r²SCAN predicts that Sb migration by the vacancy mechanism in Si [Fd-3m] (diamond-cubic, on Si's site, paired with a vacancy of Si, charge +1) has a 3D migration barrier of 1.22 eV.

HSE06 gives the Zn_Mo defect in 2H-molybdenum disulfide [P6_3/mmc] (remark: further charges may be stable) a zero-phonon line for hole capture in charge state -2 of 1.15 eV, a relaxation energy E_rel (hole capture, initial charge -2) of 0.03 eV, a peak photon energy emitted if hole capture by the -2 charge state is radiative of 1.13 eV and an emission FWHM at 300 K for hole capture in charge state -2 of 0.09 eV.

r2SCAN+rVV10 with HSE06 band edges predicts that Be on Zn's site in ZnBeTe2 [Pmn21] (in the growth that favours it most) has a formation energy with the Fermi level at midgap of 0.03 eV.

r2SCAN with HSE06 band edges predicts that the H_i defect in spinel zinc thioaluminate (in the growth environment that most promotes this defect) has an E_f(q = +1, E_F = E_VBM) of 0.18 eV and an E_f(q = -1, E_F = E_VBM) of 4.81 eV.